Simulation summary

* ZrTiNSe (P-6m2): PBEsol+DMFT theoretical band gap 0.0 eV
* B2NP (R3m, rhombohedral): PBE0 theoretical band gap 1.8 eV
* WMo2Ti3B6 (C2, monoclinic): HSE06 theoretical band gap 0.0 eV
* Au5Ti (P-62m, hexagonal), on the lattice of ScAu5: HSE06 theoretical band gap 0.0 eV
* Zn3CdMgS5 (R3m, rhombohedral), +2% uniaxial strain along [1-100], other dimensions held: HSE06 theoretical band gap 2.8 eV
* PbRbSbCl6 (P312, trigonal), at 0.5 GPa: HSE06 theoretical band gap 3.8 eV
* HgPd3 (I4/mmm, tetragonal), on the lattice of Pd3In: HSE06 theoretical band gap 0.0 eV
* LaTeF (P6_3/mmc, hexagonal): r²SCAN0 theoretical band gap 2.6 eV
* Mn3Pt2 (P4/mmm), +1% uniaxial strain along [100]: AM05 (remark: not the ground state; doubtful) theoretical band gap 0.0 eV
* GaAlSe2 (Cm, monoclinic), on the lattice of AlGaTe2: HSE06+D3(BJ) theoretical band gap 1.8 eV
* HgZn4S4Se (Imm2): HSE06 theoretical band gap 2.1 eV
* MoSn3S7Se (P3m1): HSE06 theoretical band gap 0.0 eV
* Mo3Ge2Sn (P3m1): HSE06 theoretical band gap 0.0 eV
* LiMgPdSn-type AlNiCoMn: HISS theoretical band gap 0.0 eV
* SnGeO4 (I-4m2), at 20 GPa: TASK theoretical band gap 3.8 eV
* Hf2NbC3 (P-3m1), -0.8% uniaxial strain along [0001]: MS-B86bl theoretical band gap 0.0 eV